{"compound": "GaN", "system": "substitutional W on the Ga site, charge state +3", "method": "r2SCAN meta-GGA", "remark": "such values missed their lab check", "initial-state N 1s core-level binding energy shift relative to the pristine crystal, averaged over 3 atoms at 1.9 Å from the defect center (lower value of 2 inequivalent site types at that distance) [eV]": 2.26, "initial-state N 1s core-level binding energy shift relative to the pristine crystal for an atom 1.9 Å from the defect center (higher value of 2 inequivalent site types at that distance) [eV]": 2.35, "N 1s binding energy shift relative to defect-free bulk in the initial-state approximation (single atom 3.2 Å from the defect centre) [eV]": 1.27}
{"compound": "β-Si3N4", "space_group": "P63/m", "system": "C on N's site next to Mg on Si's site, charge -1, on the N site with 3 Si at 1.73 Å", "method": "r2SCAN meta-GGA", "remark": "such values missed their lab check", "initial-state N 1s core-level binding-energy shift relative to the perfect crystal (single atom 2.2 Å from the defect center, lower value of the 2 inequivalent sites at that distance) [eV]": -2.29, "initial-state N 1s core-level binding energy shift relative to the pristine crystal for an atom 2.2 Å from the defect center (higher value of 2 inequivalent site types at that distance) [eV]": 2.10, "N 1s binding energy shift relative to defect-free bulk in the initial-state approximation (single atom 2.4 Å from the defect centre) [eV]": -2.22, "N 1s binding energy shift relative to defect-free bulk in the initial-state approximation (single atom 2.7 Å from the defect centre) [eV]": -2.21, "N 1s binding energy shift relative to defect-free bulk in the initial-state approximation (single atom 2.8 Å from the defect centre) [eV]": -0.49, "N 1s binding energy shift relative to defect-free bulk in the initial-state approximation (single atom 3.1 Å from the defect centre) [eV]": -0.61}
{"compound": "AlN", "system": "substitutional W on the Al site, charge state +3", "method": "r2SCAN meta-GGA", "remark": "such values missed their lab check", "initial-state N 1s core-level binding energy shift relative to the pristine crystal, averaged over 3 atoms at 1.9 Å from the defect center (lower value of 2 inequivalent site types at that distance) [eV]": 3.35, "initial-state N 1s core-level binding energy shift relative to the pristine crystal for an atom 1.9 Å from the defect center (higher value of 2 inequivalent site types at that distance) [eV]": 3.49, "N 1s binding energy shift relative to defect-free bulk in the initial-state approximation (single atom 3.0 Å from the defect centre) [eV]": 1.77}